Relaxed structures from a DFT study of the reaction O-GaMe2* + OH → O-GaMe(CH2)* + H2O (hydrogen abstraction by a radical; following O-H* + GaMe3 → O-GaMe2* + CH4; the grafted Ga is bonded to one O and one OH of the surface) on α-cristobalite SiO2(101) with 4.9 single silanols per nm²

They can include metastable forms, forms that only their symmetry keeps from distorting, and reference structures, such as a clean host or a free molecule. Many lattices were held, and may come from another functional. Learned potentials proposed many of the starting structures, and made any amorphous part.

A slab (2 C, 1 Ga, 22 H, 65 O and 32 Si atoms, net moment 1 μB), relaxed in r2SCAN+rVV10 with the first 40 atoms held:
122
Lattice="12.8567 0 0 -2.0524 12.6918 0 0 0 25" pbc="T T F"
H 7.08 2.814 6
H 3.353 5.987 6
H -0.375 9.16 6
H 8.755 12.333 6
H 1.73 0.184 6.474
H 10.859 3.357 6.474
H 7.132 6.53 6.474
H 3.405 9.703 6.474
O 5.86 1.102 7.332
O 2.133 4.275 7.332
O 11.262 7.448 7.332
O 7.535 10.621 7.332
Si 6.589 2.542 7.355
Si 2.862 5.715 7.355
Si -0.866 8.888 7.355
Si 8.264 12.061 7.355
Si 2.254 0.294 7.843
O 9.266 0.518 7.774
Si 11.383 3.467 7.843
O 5.539 3.691 7.774
Si 7.656 6.64 7.843
O 1.812 6.864 7.774
Si 3.929 9.813 7.843
O 10.942 10.037 7.774
O 0 2.816 7.898
O 9.129 5.989 7.898
O 5.402 9.162 7.898
O 1.675 12.335 7.898
Si 5.232 0.017 8.345
O 2.383 1.84 8.29
Si 1.505 3.19 8.345
O 11.512 5.013 8.29
Si 10.634 6.363 8.345
O 7.785 8.186 8.29
Si 6.907 9.536 8.345
O 4.058 11.358 8.29
O 7.806 2.577 8.414
O 4.078 5.75 8.414
O 0.351 8.923 8.414
O 9.48 12.096 8.414
Si 9.104 1.718 8.857
O 10.407 2.675 8.866
Si 5.369 4.889 8.853
O 6.682 5.838 8.869
Si 1.655 8.07 8.855
O 2.959 9.022 8.864
Si 10.781 11.24 8.855
O -0.774 12.196 8.863
O 5.282 0.664 9.818
O 1.535 3.845 9.815
O 6.961 10.185 9.814
O 10.624 6.941 9.863
O 5.087 4.323 10.338
O 8.914 1.139 10.356
O 1.485 7.535 10.371
O 10.6 10.676 10.357
Si 4.585 0.39 11.242
O 0.044 2.188 11.2
Si 0.861 3.586 11.249
O 5.566 8.442 11.197
Si 6.291 9.89 11.242
O 1.754 11.669 11.182
Si 9.994 6.74 11.338
O 9.19 5.342 11.416
O 3.568 1.6 11.56
O -0.137 4.81 11.594
O 5.218 11.062 11.554
O 9.024 7.985 11.686
Si 9.379 1.333 11.898
O 7.075 3.794 11.942
Si 5.614 4.463 11.862
Si 1.976 7.772 11.901
Si -1.758 10.908 11.885
O 10.863 0.75 12.137
O 3.447 7.155 12.147
O -0.297 10.285 12.131
O -1.648 12.481 12.247
O 9.448 2.886 12.321
O 5.769 6.019 12.285
O 2.073 9.321 12.324
O 5.755 0.393 12.375
Si 12.407 1.153 12.356
O 2.014 3.584 12.379
Si 8.552 4.234 12.428
Si 5.015 7.442 12.361
O 7.433 9.966 12.38
Si 1.243 10.719 12.417
O 11.183 6.752 12.455
Si 3.315 2.688 12.734
Si -0.302 5.932 12.741
Si 5.012 12.202 12.679
O 8.347 0.474 12.819
O 4.59 3.68 12.846
O 0.926 6.963 12.833
Si 8.772 9.152 12.789
O 10.038 10.152 12.847
O -0.219 1.877 13.803
O 5.296 8.181 13.794
O 1.498 11.51 13.78
O 8.434 4.767 13.937
H 0.693 1.836 14.135
O 2.928 1.903 14.105
H 6.196 8.094 14.146
H 5.014 10.473 14.121
O 4.681 11.386 14.09
H 3.2 0.971 14.152
H -0.466 4.243 14.226
O -0.478 5.211 14.205
O 8.403 8.534 14.243
H 9.082 5.357 14.365
H 9.062 7.991 14.7
H 11.068 6.037 14.984
H 3.099 8.841 15.028
O 10.199 6.517 15.074
Ga 2.75 11.368 15.184
H 5.367 1.163 15.312
C 2.844 9.536 15.83
C 5.033 0.413 16.032
H 1.865 9.251 16.225
H 4.11 0.779 16.489
H 3.578 9.424 16.631
H 5.791 0.335 16.815

A slab (2 C, 1 Ga, 22 H, 65 O and 32 Si atoms, net moment 1 μB), relaxed in r2SCAN+rVV10 with the first 40 atoms held:
122
Lattice="12.8567 0 0 -2.0524 12.6918 0 0 0 25" pbc="T T F"
H 7.08 2.814 6
H 3.353 5.987 6
H -0.375 9.16 6
H 8.755 12.333 6
H 1.73 0.184 6.474
H 10.859 3.357 6.474
H 7.132 6.53 6.474
H 3.405 9.703 6.474
O 5.86 1.102 7.332
O 2.133 4.275 7.332
O 11.262 7.448 7.332
O 7.535 10.621 7.332
Si 6.589 2.542 7.355
Si 2.862 5.715 7.355
Si -0.866 8.888 7.355
Si 8.264 12.061 7.355
Si 2.254 0.294 7.843
O 9.266 0.518 7.774
Si 11.383 3.467 7.843
O 5.539 3.691 7.774
Si 7.656 6.64 7.843
O 1.812 6.864 7.774
Si 3.929 9.813 7.843
O 10.942 10.037 7.774
O 0 2.816 7.898
O 9.129 5.989 7.898
O 5.402 9.162 7.898
O 1.675 12.335 7.898
Si 5.232 0.017 8.345
O 2.383 1.84 8.29
Si 1.505 3.19 8.345
O 11.512 5.013 8.29
Si 10.634 6.363 8.345
O 7.785 8.186 8.29
Si 6.907 9.536 8.345
O 4.058 11.358 8.29
O 7.806 2.577 8.414
O 4.078 5.75 8.414
O 0.351 8.923 8.414
O 9.48 12.096 8.414
Si 9.105 1.718 8.854
O 10.407 2.675 8.867
Si 5.377 4.891 8.858
O 6.681 5.847 8.867
Si 1.651 8.069 8.858
O 2.958 9.017 8.865
Si 10.78 11.239 8.854
O -0.775 12.195 8.864
O 5.269 0.665 9.819
O 1.532 3.836 9.82
O 10.629 6.99 9.835
O 6.939 10.177 9.822
O 8.908 1.131 10.351
O 5.177 4.326 10.361
O 1.458 7.538 10.376
O 10.575 10.674 10.351
Si 4.559 0.404 11.24
O 0.015 2.206 11.222
O 5.465 8.496 11.212
Si 6.246 9.918 11.246
O 1.741 11.675 11.189
Si 0.837 3.602 11.25
O 9.158 5.36 11.286
Si 9.956 6.772 11.284
O 3.543 1.622 11.545
O -0.151 4.843 11.559
O 8.963 7.999 11.626
O 5.206 11.12 11.552
Si 9.367 1.346 11.89
Si 5.619 4.52 11.91
Si 1.905 7.767 11.918
Si 11.062 10.905 11.883
O -0.326 10.298 12.108
O 10.841 0.756 12.159
O 7.094 3.927 12.172
O 3.373 7.153 12.186
O -1.679 12.479 12.239
O 9.459 2.912 12.259
O 5.715 6.086 12.303
O 5.725 0.438 12.376
Si 12.389 1.155 12.37
O 1.987 3.602 12.387
Si 8.644 4.3 12.41
O 11.123 6.784 12.409
Si 4.934 7.492 12.38
O 2.012 9.314 12.358
O 7.381 9.963 12.395
Si 1.203 10.729 12.421
Si 3.297 2.709 12.724
Si -0.406 5.922 12.737
Si 4.982 12.249 12.685
O 8.315 0.529 12.827
O 4.566 3.711 12.839
Si 8.73 9.14 12.759
O 9.989 10.146 12.828
O 0.84 6.962 12.854
O -0.221 1.853 13.824
O 5.21 8.233 13.813
O 1.48 11.546 13.768
O 8.879 4.934 13.887
H 3.194 0.98 14.128
O 2.934 1.916 14.098
O -0.724 5.16 14.138
H 4.972 10.524 14.142
O 4.63 11.434 14.092
H 0.689 1.791 14.155
H 9.792 4.929 14.207
H 6.114 8.152 14.156
O 8.364 8.471 14.196
H -0.374 4.268 14.257
H 0.134 8.271 14.334
H 8.963 7.817 14.569
O -0.242 8.86 15
H 2.896 8.704 15.129
Ga 2.687 11.381 15.187
H 5.333 1.148 15.45
H 0.523 9.1 15.54
C 2.824 9.556 15.802
C 4.946 0.378 16.122
H 3.999 0.738 16.531
H 5.652 0.258 16.947
H 2.902 9.292 16.854

A slab (2 C, 1 Ga, 20 H, 64 O and 32 Si atoms, net moment 1 μB), relaxed in r2SCAN+rVV10 with the first 40 atoms held:
119
Lattice="12.8567 0 0 -2.0524 12.6918 0 0 0 25" pbc="T T F"
H 7.08 2.814 6
H 3.353 5.987 6
H -0.375 9.16 6
H 8.755 12.333 6
H 1.73 0.184 6.474
H 10.859 3.357 6.474
H 7.132 6.53 6.474
H 3.405 9.703 6.474
O 5.86 1.102 7.332
O 2.133 4.275 7.332
O 11.262 7.448 7.332
O 7.535 10.621 7.332
Si 6.589 2.542 7.355
Si 2.862 5.715 7.355
Si -0.866 8.888 7.355
Si 8.264 12.061 7.355
Si 2.254 0.294 7.843
O 9.266 0.518 7.774
Si 11.383 3.467 7.843
O 5.539 3.691 7.774
Si 7.656 6.64 7.843
O 1.812 6.864 7.774
Si 3.929 9.813 7.843
O 10.942 10.037 7.774
O 0 2.816 7.898
O 9.129 5.989 7.898
O 5.402 9.162 7.898
O 1.675 12.335 7.898
Si 5.232 0.017 8.345
O 2.383 1.84 8.29
Si 1.505 3.19 8.345
O 11.512 5.013 8.29
Si 10.634 6.363 8.345
O 7.785 8.186 8.29
Si 6.907 9.536 8.345
O 4.058 11.358 8.29
O 7.806 2.577 8.414
O 4.078 5.75 8.414
O 0.351 8.923 8.414
O 9.48 12.096 8.414
Si 9.105 1.719 8.855
O 10.408 2.674 8.867
Si 5.377 4.892 8.857
O 6.681 5.846 8.866
Si 1.651 8.068 8.859
O 2.958 9.018 8.865
Si 10.78 11.238 8.855
O -0.775 12.195 8.865
O 5.267 0.656 9.823
O 1.52 3.832 9.824
O 10.647 6.999 9.827
O 6.942 10.182 9.819
O 8.907 1.148 10.358
O 5.176 4.335 10.363
O 1.458 7.53 10.372
O 10.575 10.668 10.352
Si 4.552 0.407 11.245
O 0.021 2.195 11.234
O 9.168 5.348 11.245
O 5.463 8.504 11.202
Si 6.245 9.923 11.241
O 1.705 11.693 11.202
Si 0.83 3.6 11.259
Si 9.961 6.764 11.264
O 3.554 1.64 11.544
O 5.212 11.129 11.547
O -0.167 4.829 11.582
O 8.947 7.98 11.585
Si 9.358 1.359 11.9
Si 5.615 4.539 11.912
Si 1.898 7.765 11.918
Si 11.044 10.888 11.89
O -0.347 10.283 12.146
O 10.83 0.767 12.171
O 7.093 3.949 12.174
O 3.373 7.161 12.182
O 9.448 2.923 12.288
O 5.716 6.104 12.307
O 2.007 9.321 12.323
O -1.707 12.459 12.255
O 5.713 0.421 12.386
Si 12.382 1.149 12.381
O 1.985 3.603 12.393
Si 8.644 4.319 12.394
O 11.113 6.787 12.4
Si 4.928 7.509 12.378
O 7.385 9.96 12.388
Si 1.191 10.724 12.423
Si 3.302 2.72 12.727
Si -0.409 5.936 12.743
Si 8.715 9.101 12.736
Si 4.981 12.246 12.691
O 8.302 0.542 12.83
O 4.564 3.73 12.843
O 0.845 6.952 12.846
O 9.977 10.105 12.831
O -0.223 1.84 13.837
O 8.89 5.014 13.848
O 5.212 8.264 13.803
O 1.451 11.508 13.793
H 3.21 0.987 14.134
O 2.953 1.923 14.103
H 6.122 8.195 14.132
O 8.353 8.369 14.148
H 4.947 10.488 14.102
O 4.659 11.419 14.094
H 0.691 1.796 14.157
H 9.801 4.976 14.175
O -0.751 5.19 14.151
H -0.386 4.307 14.289
H 8.725 7.492 14.304
Ga 2.689 11.305 15.186
H 2.228 8.675 15.278
H 5.274 1.086 15.484
C 2.85 9.462 15.699
C 4.947 0.285 16.152
H 3.557 9.113 16.448
H 4.01 0.597 16.618
H 5.697 0.167 16.937
